formula & system & theory & remark & segregation energy at the most stable site, relative to a substitutional site in bulk Cu (negative = favorable segregation) [eV] \\
\hline
Zn solute at the Σ3 (112)[11̄0] STGB in fcc Cu & one solute atom per 0.63 nm² & r2SCAN & this method missed its lab check & -0.07 \\